DFT results

We ran r2SCAN meta-GGA on CoCuLa2N [P4/mmm] and found that its CIELAB lightness L* is 77, its colour parameter a* is 0.00, its CIELAB b* (+ yellow, − blue) is 5 and its CIELAB chroma C* is 5.
When Ba2CuPt6Si [R-3m] is calculated with r2SCAN meta-GGA, the imaginary part of the interband dielectric function at 0.5 eV is 25, the imaginary part of the interband dielectric function at 0.75 eV is 30, the imaginary part of the interband dielectric function at 1 eV is 36, the imaginary part of the interband dielectric function at 1.25 eV is 35, the imaginary part of the interband dielectric function at 1.5 eV is 28 and the imaginary part of the interband dielectric function at 2 eV is 19.